| crystal | space group | case | method | remark | result |
|---|---|---|---|---|---|
| quadruple perovskite YCu3Fe4O12 | Im-3 | (100) surface, ending in half a plane of Fe over 2 O | r2SCAN+U | - | filled surface-state level above E_v 0.50 eV; mean in-plane tensile surface stress 0.1 N/m |
| mullite-type Al8O5(BO4)(BO3)3 (10-1) surface | - | 4 O termination above Al, a half-occupied layer of Al2O2B4 and O | r²SCAN | - | filled surface-state level above E_v 1.49 eV; mean in-plane tensile surface stress 0.8 N/m |
| holmium orthoferrite (100) surface | #62 | 2 O termination above Ho | r2SCAN+U | 4f levels left out | filled surface-state level above E_v 0.24 eV; mean in-plane tensile surface stress 0.9 N/m |
| ordered CdTe0.75Se0.25 (210) surface | #215 | a half-occupied layer of TeSe termination above Cd | r2SCAN+rVV10 | - | filled surface-state level above E_v 0.79 eV; mean in-plane tensile surface stress 0.2 N/m |
| cobaltite (cobalt sulfarsenide) | - | (100) surface, AsS termination above 2 Co | r²SCAN | - | filled surface-state level above E_v 0.49 eV; bulk CBM minus lowest unoccupied surface-state energy 0.29 eV; mean in-plane tensile surface stress -0.3 N/m |
| SrAlO(BO3) | #56 | (010) surface, O termination above Sr, O and B | r²SCAN | - | filled surface-state level above E_v 0.12 eV; mean in-plane tensile surface stress 0.0 N/m |
| scheelite-type calcium molybdate (101) surface | - | O termination above O, Mo and O | r²SCAN | - | filled surface-state level above E_v 0.59 eV; mean in-plane tensile surface stress 1.0 N/m |
| NiRuF6 (01-12) surface | #148 | a half-occupied layer of F termination above 2 F, NiRu, 2 F, 2 F and 2 F | r2SCAN+U | - | filled surface-state level above E_v 0.36 eV; mean in-plane tensile surface stress 0.5 N/m |
| AuPO4 | C2/c | (001) surface, ending in half a plane of Au over O | r²SCAN | - | filled surface-state level above E_v 0.15 eV; bulk CBM minus lowest unoccupied surface-state energy 1.42 eV; mean in-plane tensile surface stress 0.0 N/m |
| yttrium aluminium monoclinic (YAM) | - | (001) surface, O termination above O and Y | r²SCAN | - | filled surface-state level above E_v 1.13 eV; bulk CBM minus lowest unoccupied surface-state energy 1.24 eV; mean in-plane tensile surface stress 1.2 N/m |
| Ba2IrO5 (101) surface | #62 | 2 O termination above Ba | r²SCAN | - | filled surface-state level above E_v 0.44 eV; bulk CBM minus lowest unoccupied surface-state energy 0.17 eV; mean in-plane tensile surface stress 0.2 N/m |
| Ba3Mn2PtO9 (10-14) surface | #166 | a half-occupied layer of Mn2O2 termination above 2 O | r2SCAN+U | - | filled surface-state level above E_v 0.23 eV; bulk CBM minus lowest unoccupied surface-state energy 0.18 eV; mean in-plane tensile surface stress 1.0 N/m |
| C9H11Cu2N15 | P-1 | (011) surface, ending in N (out of HN) over H, H, HN, H (out of HN) and C2H | r2SCAN+rVV10 | - | filled surface-state level above E_v 0.70 eV; bulk CBM minus lowest unoccupied surface-state energy 0.25 eV; mean in-plane tensile surface stress 0.0 N/m |
| PtS | P42/mmc | (100) surface, ending in half a plane of PtS2 over Pt | r²SCAN | - | filled surface-state level above E_v 0.16 eV; mean in-plane tensile surface stress -0.1 N/m |
| Sr2P2O7 | Pnma | (001) surface, ending in O (out of 3 O) over P, O, 2 O (out of 3 O) and Sr | r²SCAN | - | filled surface-state level above E_v 1.83 eV; bulk CBM minus lowest unoccupied surface-state energy 0.78 eV; mean in-plane tensile surface stress 0.2 N/m |
| BaV3O8 (102) surface | #2 | a half-occupied layer of O termination above O | r2SCAN+U | - | filled surface-state level above E_v 0.49 eV; mean in-plane tensile surface stress -0.3 N/m |
| Mn2In2O7 | Fd-3m | (110) surface, ending in half a plane of MnIn over 2 O | r2SCAN+U | - | filled surface-state level above E_v 0.54 eV; mean in-plane tensile surface stress -0.8 N/m |
| Ruddlesden–Popper Sr3Ti2O7 (101) surface | #139 | a half-occupied layer of Sr termination above O, Sr and O | r²SCAN | - | filled surface-state level above E_v 0.17 eV; mean in-plane tensile surface stress 1.2 N/m |
| thulium nitrate (201) surface | #14 | 2 O (out of 5 O) termination above O (out of TmNO2), NO (out of N2O), N (out of N2O), Tm (out of TmNO2), 2 O (out of 5 O), O, 3 O (out of 5 O), NO2 (out of TmNO2), NO (out of N2O), N (out of N2O), TmNO (out of TmNO2), 3 O (out of 5 O) and O | r2SCAN+rVV10 | 4f levels left out | filled surface-state level above E_v 0.79 eV; bulk CBM minus lowest unoccupied surface-state energy 0.43 eV; mean in-plane tensile surface stress 0.2 N/m |
| K3Mo2Br9 | P63/m | (10-11) surface, ending in Br over K | r2SCAN+U+rVV10 | - | filled surface-state level above E_v 0.28 eV; bulk CBM minus lowest unoccupied surface-state energy 0.16 eV; mean in-plane tensile surface stress -0.1 N/m |
| Na2Ni(SO4)2·4H2O (010) surface | #14 | O termination above O, S (out of SO), OH, O (out of SO), H, OH and Na | r2SCAN+U | - | filled surface-state level above E_v 1.66 eV; mean in-plane tensile surface stress -0.3 N/m |
| KCr5S8 (010) surface | #12 | KCr5S8 termination above KCr5S8 | r²SCAN | - | filled surface-state level above E_v 0.31 eV; bulk CBM minus lowest unoccupied surface-state energy 0.40 eV; mean in-plane tensile surface stress 0.1 N/m |
| manganese silicon nitride (100) surface | #33 | N termination above MnSi | r²SCAN | - | filled surface-state level above E_v 0.48 eV; bulk CBM minus lowest unoccupied surface-state energy 0.58 eV; mean in-plane tensile surface stress -0.4 N/m |
| C12H8N2O6U (010) surface | #9 | a half-occupied layer of O termination above H (out of C2OH), a half-occupied layer of C, H, C2O (out of C2OH), a half-occupied layer of O and C | r2SCAN+rVV10 | - | filled surface-state level above E_v 0.30 eV; mean in-plane tensile surface stress 0.1 N/m |
| K2AgTaS4 | Fddd | (010) surface, ending in 2 S over K2AgTa | r2SCAN+rVV10 | - | filled surface-state level above E_v 0.53 eV; mean in-plane tensile surface stress -0.2 N/m |
| Ba3TeS2 (10-10) surface | #164 | Ba (out of BaS) termination above S (out of BaS) and BaTe | r2SCAN+rVV10 | - | filled surface-state level above E_v 0.34 eV; bulk CBM minus lowest unoccupied surface-state energy 0.29 eV; mean in-plane tensile surface stress 0.1 N/m |
| C16H10AgClN2O4 (010) surface | #7 | O termination above 2 H (out of C2H2N2), 2 C (out of C2H), ClO (out of C2H2ClO), C2H2O2, C2H2 (out of C2H2ClO), H (out of C2H), H, AgC2, 2 C, C2N2 (out of C2H2N2) and CH2 | r2SCAN+rVV10 | - | filled surface-state level above E_v 0.35 eV; mean in-plane tensile surface stress 0.1 N/m |
| MgNiO3 (10-14) surface | #148 | O termination above 2 O | r2SCAN+U | - | filled surface-state level above E_v 0.83 eV; bulk CBM minus lowest unoccupied surface-state energy 0.33 eV; mean in-plane tensile surface stress 2.1 N/m |
| ZnB2O4 | C2/c | (110) surface, ending in O over B | r²SCAN | - | filled surface-state level above E_v 0.11 eV; bulk CBM minus lowest unoccupied surface-state energy 0.16 eV; mean in-plane tensile surface stress -0.8 N/m |
| Cd3(BO3)2 | Pnnm | (010) surface, ending in O over B, 2 O and 3 Cd | r²SCAN | - | filled surface-state level above E_v 1.55 eV; bulk CBM minus lowest unoccupied surface-state energy 0.16 eV; mean in-plane tensile surface stress -0.3 N/m |
| Ag4P2S7 (110) surface | #15 | S termination above Ag and 2 S | r²SCAN | - | filled surface-state level above E_v 0.16 eV; mean in-plane tensile surface stress -0.3 N/m |
| Ca5Ge3O11 (010) surface | #2 | 2 O (out of GeO2) termination above Ca, Ge (out of GeO2) and O | r²SCAN | - | filled surface-state level above E_v 0.19 eV; bulk CBM minus lowest unoccupied surface-state energy 0.13 eV; mean in-plane tensile surface stress 0.6 N/m |